{"compound": "gas-phase reaction Zn(OiPr)2 + H2O → Zn(OH)(OiPr) + iPrOH", "method": "transition-state theory on ωB97M-V//PBE0-D3(BJ)", "remark": "not checked against measurements; the saddle lies below the separated products; the reactants first form a complex; the barrier from the reactants' complex may be much higher", "log10 of the rate per molecule in s⁻¹ at a co-reactant partial pressure of 100 Pa and 200 °C": 4.2, "log10 of the rate per molecule in s⁻¹ at a co-reactant partial pressure of 100 Pa and 300 °C": 3.8, "log10 of the rate per molecule in s⁻¹ at a co-reactant partial pressure of 100 Pa and 400 °C": 3.6}
{"compound": "gas-phase reaction Sc(OtBu)3 + NH3 → Sc(NH2)(OtBu)2 + tBuOH", "method": "transition-state theory on ωB97M-V//PBE0-D3(BJ)", "remark": "not checked against measurements; the saddle lies below the separated products; the reactants first form a complex; the barrier from the reactants' complex may be much higher", "log10 of the rate per molecule in s⁻¹ at a co-reactant partial pressure of 100 Pa and 200 °C": -0.2, "log10 of the rate per molecule in s⁻¹ at a co-reactant partial pressure of 100 Pa and 300 °C": 1.3, "log10 of the rate per molecule in s⁻¹ at a co-reactant partial pressure of 100 Pa and 400 °C": 2.3}
{"compound": "gas-phase reaction Si(OH)(OtBu)3 + H2O → Si(OH)2(OtBu)2 + tBuOH", "method": "transition-state theory on ωB97M-V//PBE0-D3(BJ)", "remark": "not checked against measurements; the barrier from the reactants' complex may be much higher", "log10 of the rate per molecule in s⁻¹ at a co-reactant partial pressure of 100 Pa and 200 °C": -10.7, "log10 of the rate per molecule in s⁻¹ at a co-reactant partial pressure of 100 Pa and 300 °C": -8.6, "log10 of the rate per molecule in s⁻¹ at a co-reactant partial pressure of 100 Pa and 400 °C": -7.1}
{"compound": "the gas-phase reaction Sn(OtBu)4 + HF → SnF(OtBu)3 + tBuOH", "method": "transition-state theory on ωB97M-V//PBE0-D3(BJ)", "remark": "not checked against measurements; the saddle lies below the separated products; the reactants first form a complex; the barrier from the reactants' complex may be much higher", "log10 of the rate per molecule in s⁻¹ at a co-reactant partial pressure of 100 Pa and 200 °C": 5.1, "log10 of the rate per molecule in s⁻¹ at a co-reactant partial pressure of 100 Pa and 300 °C": 4.7, "log10 of the rate per molecule in s⁻¹ at a co-reactant partial pressure of 100 Pa and 400 °C": 4.4}
{"compound": "gas-phase reaction ZrCp2Me2 + NH3 → ZrCp2Me(NH2) + CH4", "method": "transition-state theory on ωB97M(2)//PBE0-D3(BJ)", "remark": "not checked against measurements; the barrier from the reactants' complex may be much higher", "log10 of the rate per molecule in s⁻¹ at a co-reactant partial pressure of 100 Pa and 200 °C": -6.3, "log10 of the rate per molecule in s⁻¹ at a co-reactant partial pressure of 100 Pa and 300 °C": -4.9, "log10 of the rate per molecule in s⁻¹ at a co-reactant partial pressure of 100 Pa and 400 °C": -3.9}
{"compound": "gas-phase reaction GeCl4 + H2S → GeCl3(SH) + HCl", "method": "transition-state theory on ωB97M-V//PBE0-D3(BJ)", "remark": "not checked against measurements; the barrier from the reactants' complex may be much higher", "log10 of the rate per molecule in s⁻¹ at a co-reactant partial pressure of 100 Pa and 200 °C": -11.8, "log10 of the rate per molecule in s⁻¹ at a co-reactant partial pressure of 100 Pa and 300 °C": -9.2, "log10 of the rate per molecule in s⁻¹ at a co-reactant partial pressure of 100 Pa and 400 °C": -7.4}
{"compound": "gas-phase reaction SiH(NMe2)3 + HF → SiHF(NMe2)2 + HNMe2", "method": "transition-state theory on CCSD(T)//PBE0-D3(BJ)", "remark": "not checked against measurements; the barrier from the reactants' complex may be much higher", "log10 of the rate per molecule in s⁻¹ at a co-reactant partial pressure of 100 Pa and 200 °C": 1.0, "log10 of the rate per molecule in s⁻¹ at a co-reactant partial pressure of 100 Pa and 300 °C": 1.3, "log10 of the rate per molecule in s⁻¹ at a co-reactant partial pressure of 100 Pa and 400 °C": 1.4}
{"compound": "gas-phase reaction MoI3 + SiH4 → MoHI2 + SiH3I", "method": "transition-state theory on CCSD(T)//PBE0-D3(BJ)", "remark": "not checked against measurements; the saddle lies below the separated products; oxidative addition wasn't searched", "log10 of the rate per molecule in s⁻¹ at a co-reactant partial pressure of 100 Pa and 200 °C": -2.9, "log10 of the rate per molecule in s⁻¹ at a co-reactant partial pressure of 100 Pa and 300 °C": -1.9, "log10 of the rate per molecule in s⁻¹ at a co-reactant partial pressure of 100 Pa and 400 °C": -1.2}
{"compound": "the gas-phase reaction Bi(OiPr)3 + NH3 → Bi(NH2)(OiPr)2 + iPrOH", "method": "transition-state theory on r²SCAN-D4//PBE0-D3(BJ)", "remark": "not checked against measurements; the saddle lies below the separated products; the barrier from the reactants' complex may be much higher", "log10 of the rate per molecule in s⁻¹ at a co-reactant partial pressure of 100 Pa and 200 °C": -1.0, "log10 of the rate per molecule in s⁻¹ at a co-reactant partial pressure of 100 Pa and 300 °C": -0.3, "log10 of the rate per molecule in s⁻¹ at a co-reactant partial pressure of 100 Pa and 400 °C": 0.2}
{"compound": "the gas-phase reaction GaMe3 + H2S → GaMe2(SH) + CH4", "method": "transition-state theory on r²SCAN-D4//PBE0-D3(BJ)", "remark": "not checked against measurements; the barrier from the reactants' complex may be much higher", "log10 of the rate per molecule in s⁻¹ at a co-reactant partial pressure of 100 Pa and 200 °C": -0.3, "log10 of the rate per molecule in s⁻¹ at a co-reactant partial pressure of 100 Pa and 300 °C": 0.3, "log10 of the rate per molecule in s⁻¹ at a co-reactant partial pressure of 100 Pa and 400 °C": 0.7}
{"compound": "the gas-phase reaction Rh(EtCp)(C2H4)2 + H2 → RhH(C2H4)2 + EtCpH", "method": "transition-state theory on ωB97M(2)//PBE0-D3(BJ)", "remark": "not checked against measurements; the saddle lies below the separated products; far from the other functionals; oxidative addition wasn't searched", "log10 of the rate per molecule in s⁻¹ at a co-reactant partial pressure of 100 Pa and 200 °C": -16.4, "log10 of the rate per molecule in s⁻¹ at a co-reactant partial pressure of 100 Pa and 300 °C": -12.9, "log10 of the rate per molecule in s⁻¹ at a co-reactant partial pressure of 100 Pa and 400 °C": -10.4}
{"compound": "gas-phase reaction SnI4 + NH3 → SnI3(NH2) + HI", "method": "transition-state theory on CCSD(T)//ωB97M-V", "remark": "not checked against measurements; the saddle lies below the separated products; the barrier from the reactants' complex may be much higher", "log10 of the rate per molecule in s⁻¹ at a co-reactant partial pressure of 100 Pa and 200 °C": -5.9, "log10 of the rate per molecule in s⁻¹ at a co-reactant partial pressure of 100 Pa and 300 °C": -4.3, "log10 of the rate per molecule in s⁻¹ at a co-reactant partial pressure of 100 Pa and 400 °C": -3.1}
{"compound": "gas-phase reaction As(OMe)3 + NH3 → As(NH2)(OMe)2 + MeOH", "method": "transition-state theory on r²SCAN-D4//PBE0-D3(BJ)", "remark": "not checked against measurements; the barrier from the reactants' complex may be much higher", "log10 of the rate per molecule in s⁻¹ at a co-reactant partial pressure of 100 Pa and 200 °C": -10.7, "log10 of the rate per molecule in s⁻¹ at a co-reactant partial pressure of 100 Pa and 300 °C": -8.5, "log10 of the rate per molecule in s⁻¹ at a co-reactant partial pressure of 100 Pa and 400 °C": -6.9}
{"compound": "gas-phase reaction SiMe3(NMe2) + H2O → SiMe3(OH) + HNMe2", "method": "transition-state theory on r²SCAN-D4//PBE0-D3(BJ)", "remark": "not checked against measurements; the barrier from the reactants' complex may be much higher", "log10 of the rate per molecule in s⁻¹ at a co-reactant partial pressure of 100 Pa and 200 °C": -6.2, "log10 of the rate per molecule in s⁻¹ at a co-reactant partial pressure of 100 Pa and 300 °C": -4.8, "log10 of the rate per molecule in s⁻¹ at a co-reactant partial pressure of 100 Pa and 400 °C": -3.8}
{"compound": "gas-phase reaction PdCp(allyl) + NH3 → PdCp(NH2) + propene", "method": "transition-state theory on ωB97M(2)//PBE0-D3(BJ)", "remark": "not checked against measurements; the saddle lies below the separated products; a ground state's spin is unsure; the barrier from the reactants' complex may be much higher", "log10 of the rate per molecule in s⁻¹ at a co-reactant partial pressure of 100 Pa and 200 °C": -9.9, "log10 of the rate per molecule in s⁻¹ at a co-reactant partial pressure of 100 Pa and 300 °C": -7.8, "log10 of the rate per molecule in s⁻¹ at a co-reactant partial pressure of 100 Pa and 400 °C": -6.2}
{"compound": "gas-phase reaction AlMe2Cl + HF → AlMeFCl + CH4", "method": "transition-state theory on ωB97M(2)//PBE0-D3(BJ)", "remark": "not checked against measurements; the reactants first form a complex; the barrier from the reactants' complex may be much higher", "log10 of the rate per molecule in s⁻¹ at a co-reactant partial pressure of 100 Pa and 200 °C": 4.4, "log10 of the rate per molecule in s⁻¹ at a co-reactant partial pressure of 100 Pa and 300 °C": 4.2, "log10 of the rate per molecule in s⁻¹ at a co-reactant partial pressure of 100 Pa and 400 °C": 4.0}
{"compound": "gas-phase reaction AsEt3 + H2O → AsEt2(OH) + C2H6", "method": "transition-state theory on CCSD(T)//PBE0-D3(BJ)", "remark": "not checked against measurements; the barrier from the reactants' complex may be much higher", "log10 of the rate per molecule in s⁻¹ at a co-reactant partial pressure of 100 Pa and 200 °C": -27.5, "log10 of the rate per molecule in s⁻¹ at a co-reactant partial pressure of 100 Pa and 300 °C": -22.2, "log10 of the rate per molecule in s⁻¹ at a co-reactant partial pressure of 100 Pa and 400 °C": -18.4}
{"compound": "gas-phase reaction TiCp2Cl2 + SiH4 → TiCp2HCl + SiH3Cl", "method": "transition-state theory on CCSD(T)//PBE0-D3(BJ)", "remark": "not checked against measurements", "log10 of the rate per molecule in s⁻¹ at a co-reactant partial pressure of 100 Pa and 200 °C": -10.8, "log10 of the rate per molecule in s⁻¹ at a co-reactant partial pressure of 100 Pa and 300 °C": -8.4, "log10 of the rate per molecule in s⁻¹ at a co-reactant partial pressure of 100 Pa and 400 °C": -6.7}
{"compound": "gas-phase reaction Pd(Me-amd)2 + H2O → Pd(OH)(Me-amd) + HMe-amd", "system": "Me-amd: N,N'-dimethylacetamidinato", "method": "transition-state theory on CCSD(T)//PBE0-D3(BJ)", "remark": "not checked against measurements; the saddle lies below the separated products; the barrier from the reactants' complex may be much higher", "log10 of the rate per molecule in s⁻¹ at a co-reactant partial pressure of 100 Pa and 200 °C": -6.7, "log10 of the rate per molecule in s⁻¹ at a co-reactant partial pressure of 100 Pa and 300 °C": -3.8, "log10 of the rate per molecule in s⁻¹ at a co-reactant partial pressure of 100 Pa and 400 °C": -1.7}
{"compound": "the gas-phase reaction IrH(PF3)4 + NH3 → Ir(NH2)(PF3)4 + H2", "method": "transition-state theory on PBE0-D3(BJ)", "remark": "not checked against measurements; a lower saddle may have been missed; the barrier from the reactants' complex may be much higher", "log10 of the rate per molecule in s⁻¹ at a co-reactant partial pressure of 100 Pa and 200 °C": -32.1, "log10 of the rate per molecule in s⁻¹ at a co-reactant partial pressure of 100 Pa and 300 °C": -25.7, "log10 of the rate per molecule in s⁻¹ at a co-reactant partial pressure of 100 Pa and 400 °C": -21.3}
{"compound": "the gas-phase reaction Ag(dmap) + H2O → Ag(OH) + Hdmap", "system": "dmap: 1-dimethylamino-2-propoxo", "method": "transition-state theory on PBE0-D3(BJ)", "remark": "not checked against measurements; the saddle lies below the separated products; the reactants first form a complex; the barrier from the reactants' complex may be much higher", "log10 of the rate per molecule in s⁻¹ at a co-reactant partial pressure of 100 Pa and 200 °C": 4.1, "log10 of the rate per molecule in s⁻¹ at a co-reactant partial pressure of 100 Pa and 300 °C": 4.8, "log10 of the rate per molecule in s⁻¹ at a co-reactant partial pressure of 100 Pa and 400 °C": 5.2}
{"compound": "gas-phase reaction Hf(NMe2)4 + NH3 → Hf(NH2)(NMe2)3 + HNMe2", "method": "transition-state theory on CCSD(T)//PBE0-D3(BJ)", "remark": "not checked against measurements; the barrier from the reactants' complex may be much higher", "log10 of the rate per molecule in s⁻¹ at a co-reactant partial pressure of 100 Pa and 200 °C": 0.1, "log10 of the rate per molecule in s⁻¹ at a co-reactant partial pressure of 100 Pa and 300 °C": 0.4, "log10 of the rate per molecule in s⁻¹ at a co-reactant partial pressure of 100 Pa and 400 °C": 0.7}
{"compound": "gas-phase reaction RuF5 + SiH4 → RuHF4 + SiH3F", "method": "transition-state theory on r²SCAN-D4//PBE0-D3(BJ)", "remark": "not checked against measurements; the reactants first form a complex; oxidative addition wasn't searched", "log10 of the rate per molecule in s⁻¹ at a co-reactant partial pressure of 100 Pa and 400 °C": 6.4}
{"compound": "gas-phase reaction TaBr5 + H2S → TaBr4(SH) + HBr", "method": "transition-state theory on ωB97M-V//PBE0-D3(BJ)", "remark": "not checked against measurements; the barrier from the reactants' complex may be much higher", "log10 of the rate per molecule in s⁻¹ at a co-reactant partial pressure of 100 Pa and 200 °C": -1.1, "log10 of the rate per molecule in s⁻¹ at a co-reactant partial pressure of 100 Pa and 300 °C": -0.5, "log10 of the rate per molecule in s⁻¹ at a co-reactant partial pressure of 100 Pa and 400 °C": 0.0}
{"compound": "gas-phase reaction Ga(iPr-amd)3 + H2O → Ga(OH)(iPr-amd)2 + HiPr-amd", "system": "iPr-amd: N,N'-diisopropylacetamidinato", "method": "transition-state theory on ωB97M-V//PBE0-D3(BJ)", "remark": "not checked against measurements; the barrier from the reactants' complex may be much higher", "log10 of the rate per molecule in s⁻¹ at a co-reactant partial pressure of 100 Pa and 200 °C": -1.9, "log10 of the rate per molecule in s⁻¹ at a co-reactant partial pressure of 100 Pa and 300 °C": -1.3, "log10 of the rate per molecule in s⁻¹ at a co-reactant partial pressure of 100 Pa and 400 °C": -0.8}
{"compound": "gas-phase reaction TaI5 + H2O → TaI4(OH) + HI", "method": "transition-state theory on ωB97M-V//PBE0-D3(BJ)", "remark": "not checked against measurements; the barrier from the reactants' complex may be much higher", "log10 of the rate per molecule in s⁻¹ at a co-reactant partial pressure of 100 Pa and 200 °C": 0.9, "log10 of the rate per molecule in s⁻¹ at a co-reactant partial pressure of 100 Pa and 300 °C": 1.2, "log10 of the rate per molecule in s⁻¹ at a co-reactant partial pressure of 100 Pa and 400 °C": 1.4}
{"compound": "gas-phase reaction GeI4 + H2S → GeI3(SH) + HI", "method": "transition-state theory on ωB97M(2)//PBE0-D3(BJ)", "remark": "not checked against measurements; the barrier from the reactants' complex may be much higher", "log10 of the rate per molecule in s⁻¹ at a co-reactant partial pressure of 100 Pa and 200 °C": -12.5, "log10 of the rate per molecule in s⁻¹ at a co-reactant partial pressure of 100 Pa and 300 °C": -9.8, "log10 of the rate per molecule in s⁻¹ at a co-reactant partial pressure of 100 Pa and 400 °C": -7.8}
{"compound": "gas-phase reaction HfCp2Me2 + NH3 → HfCp2Me(NH2) + CH4", "method": "transition-state theory on ωB97M-V//PBE0-D3(BJ)", "remark": "not checked against measurements; the barrier from the reactants' complex may be much higher", "log10 of the rate per molecule in s⁻¹ at a co-reactant partial pressure of 100 Pa and 200 °C": -7.3, "log10 of the rate per molecule in s⁻¹ at a co-reactant partial pressure of 100 Pa and 300 °C": -5.7, "log10 of the rate per molecule in s⁻¹ at a co-reactant partial pressure of 100 Pa and 400 °C": -4.5}
{"compound": "the gas-phase reaction SbEt3 + NH3 → SbEt2(NH2) + C2H6", "method": "transition-state theory on ωB97M-V//PBE0-D3(BJ)", "remark": "not checked against measurements; the barrier from the reactants' complex may be much higher", "log10 of the rate per molecule in s⁻¹ at a co-reactant partial pressure of 100 Pa and 200 °C": -19.8, "log10 of the rate per molecule in s⁻¹ at a co-reactant partial pressure of 100 Pa and 300 °C": -15.9, "log10 of the rate per molecule in s⁻¹ at a co-reactant partial pressure of 100 Pa and 400 °C": -13.1}
{"compound": "gas-phase reaction Si2H6 + NH3 → SiH3(NH2) + SiH4", "method": "transition-state theory on PBE0-D3(BJ)", "remark": "not checked against measurements; the barrier from the reactants' complex may be much higher", "log10 of the rate per molecule in s⁻¹ at a co-reactant partial pressure of 100 Pa and 200 °C": -12.9, "log10 of the rate per molecule in s⁻¹ at a co-reactant partial pressure of 100 Pa and 300 °C": -10.1, "log10 of the rate per molecule in s⁻¹ at a co-reactant partial pressure of 100 Pa and 400 °C": -8.0}
{"compound": "the gas-phase reaction V(NMe2)4 + H2O → V(NMe2)3(OH) + HNMe2", "method": "transition-state theory on r²SCAN-D4//PBE0-D3(BJ)", "remark": "not checked against measurements; the barrier from the reactants' complex may be much higher", "log10 of the rate per molecule in s⁻¹ at a co-reactant partial pressure of 100 Pa and 200 °C": 1.4, "log10 of the rate per molecule in s⁻¹ at a co-reactant partial pressure of 100 Pa and 300 °C": 1.6, "log10 of the rate per molecule in s⁻¹ at a co-reactant partial pressure of 100 Pa and 400 °C": 1.8}
{"compound": "the gas-phase reaction SiMe3(OMe) + HF → SiMe3F + MeOH", "method": "transition-state theory on ωB97M-V//PBE0-D3(BJ)", "remark": "not checked against measurements; the barrier from the reactants' complex may be much higher", "log10 of the rate per molecule in s⁻¹ at a co-reactant partial pressure of 100 Pa and 200 °C": -5.2, "log10 of the rate per molecule in s⁻¹ at a co-reactant partial pressure of 100 Pa and 300 °C": -3.9, "log10 of the rate per molecule in s⁻¹ at a co-reactant partial pressure of 100 Pa and 400 °C": -3.0}